Simulation summary

Na7LiS4 in Pm by MACE-MPA-0+D3(BJ) (machine-learned potential) → Hill shear modulus 18.92 GPa, E_Hill 48.05 GPa, maximum zone-centre phonon frequency ω_max of the modelled cell 322.2 1/cm, alloy formation enthalpy from the Pnma parent compounds Li₂S and Na₂S -1.296 meV/atom, Poisson's ratio (Voigt–Reuss–Hill average) 0.270, speed of sound (longitudinal, polycrystalline) 5.335 km/s
cubic Hf₃ZrCN₃ in Pm3̄m, no. 221 by PET-OMAD-S (machine-learned potential) → Hill shear modulus 160.4 GPa, E_Hill 396.4 GPa, C11 553.5 GPa, C12 98.25 GPa, C44 126.5 GPa, Poisson's ratio (Voigt–Reuss–Hill average) 0.236
MgLu3C in Pm-3m by vdW-DF-cx → lowest q = 0 optical phonon frequency ν_opt (minus sign if imaginary) 82.29 1/cm
MoInOCl4 in C2 by r2SCAN+rVV10 → average distance from the In site to its 8 nearest neighbors 3.268 Å
LaPtSn in P-6m2, -3.6% biaxial strain in the (11-20) plane by HSEsol (remark: without LO-TO splitting) → maximum zone-center phonon frequency (no LO-TO splitting) 188 1/cm
Rb2Li2ThO4 in C2/m by GGA-PBEsol → θ_D from elastic constants 267.0 K
cubic Gd₃GaO in Pm3̄m, no. 221, -3.6% uniaxial strain parallel to [001] by WC (remark: not the ground state) → N(E) within ~0.2 eV of E_F 0.967 states/eV per atom, spin polarization around the Fermi energy -47.16 %, largest single-site spin moment (m_max) 6.923 μB
M-YTaO4 in C2/c by HSE06+BSE → lowest direct exciton binding energy 0.867 eV, excitation energy of the lowest-lying bright excitonic state 5.321 eV, n at 589 nm including e–h interaction 2.159
trigonal Al₂BP₃ in P3m1, no. 156, (0001) in-plane biaxial strain of -1% by GGA-PBEsol → strain energy per atom 2.186 meV/atom, average of the two in-plane principal stresses (tension taken as positive) -2.021 GPa
rhombohedral CaIn₂SnO₆ in R3, no. 146, ε_biax = +1.5% in the (101̄0) plane, all other strains zero by HSE → computed E_g^dir 3.198 eV
monoclinic MoSTe in Cm, no. 8, +3% [010] uniaxial strain, lateral dimensions fixed by r2SCAN+D3(BJ) → lowest q = 0 optical phonon frequency ν_opt (minus sign if imaginary) 80.39 1/cm
tetragonal CuIn₄AlTe₈ in P4̄2m, no. 111 by optB88-vdW → computed E_g^dir 0.219 eV
orthorhombic Pt₂Al in Cmc2₁, no. 36 by EAM (force field) (remark: doubtful: it relaxed to a cell whose proportions differ from the given one's by over 8%) → mean atomic volume 15.5 Å3/atom
VZr2Se6 in P-31m by PET-OMat-S (machine-learned potential) (remark: doubtful: it includes the strain energy of another functional's geometry) → formation energy per atom -1.08 eV per atom
rhombohedral CuPtF₆ in R3̄, no. 148 by PBEsol+DMFT → computed energy gap 2.70 eV
orthorhombic ReRh₂ in Cmcm, no. 63, 7.5 GPa by vdW-DF3-opt1 → N(E) within ~0.2 eV of E_F 0.626 states/eV per atom
monoclinic Sr₂Cu₂TiSe₅ in C2/m, no. 12 by r²SCAN → average distance from the Ti site to its 10 nearest neighbors 2.878 Å
Mg3BN3 in P4/mmm, -1% uniaxial strain along [001] by r²SCAN → lattice parameter along the a axis 3.082 Å, length of lattice vector c 7.768 Å, mass density 2.829 g/cm^3, average distance from each atom to its closest neighbor 1.742 Å, shortest bond length from B to its first coordination sphere 1.339 Å, longest B–X distance (X = first-shell neighbor) 1.339 Å [experiment: Mg3BN3 (hexagonal, Mg3BN3(I), low-pressure phase, P63/mmc): density = 2.39 g/cm³]
Ga6P2As3Sb in P-4m2, +1% biaxial strain in the (001) plane by r²SCAN → lowest q = 0 optical phonon frequency ν_opt (minus sign if imaginary) 51.54 1/cm
orthorhombic Cs₂PbBrI₃ in Immm, no. 71 by MGGAC → computed E_g^dir 2.532 eV
hexagonal Ni₃In₂Bi in P6/mmm, no. 191 by SevenNet-0 (machine-learned potential) → Hill shear modulus 26.91 GPa, E_Hill 74.57 GPa, C11 149.7 GPa, C12 101.3 GPa, C13 82.08 GPa, C33 146.7 GPa
rhombohedral CaAg₄P₂ in R3̄m, no. 166 by GGA-PBEsol → compression modulus 81 GPa
cubic PtAg₃ in Pm3̄m, no. 221 by HSEsol → computed energy gap 0.00 eV
tetragonal ScAlN₂ in P4/nmm, no. 129, 3 GPa by r²SCAN → computed energy gap 0.61 eV
monoclinic RbNaIn₂Br₄ in P2/m, no. 10 by r²SCAN (remark: doubtful) → hole conductivity effective mass (directional harmonic mean) 1.395 mₑ
tetragonal Zr₈Si₃Ge in P422, no. 89 by GGA-PBEsol → compression modulus 133 GPa
tetragonal CsRbMg₂Sb₂ in P4mm, no. 99 by r²SCAN → lattice parameter along the a axis 4.916 Å, length of lattice vector c 8.846 Å, mass density 3.966 g/cm^3, average distance from each atom to its closest neighbor 3.218 Å, mean interatomic distance between cesium and its 18 nearest neighbouring atoms 4.298 Å
antiperovskite Ca₃SnO by GGA-PBEsol → maximum zone-centre phonon frequency ω_max of the modelled cell 346.6 1/cm
rhombohedral CaHgCl₂ in R3̄m, no. 166 by r²SCAN → formation energy per atom -1.98 eV per atom
tetragonal Fr₂MnI₂Cl₄ in I4/mmm, no. 139, (001) in-plane biaxial strain of +1% by optB88-vdW+U → largest single-site spin moment (m_max) 3.892 μB
NbCo4Ag in F-43m by GGA-PBEsol → formation energy per atom -0.02 eV per atom
rhombohedral Na₂LaO₆I in R3̄, no. 148, (112̄0) in-plane biaxial strain of +1% by r2SCAN+rVV10 → strain energy per atom 1.505 meV/atom, average of the two in-plane principal stresses (tension taken as positive) 1.732 GPa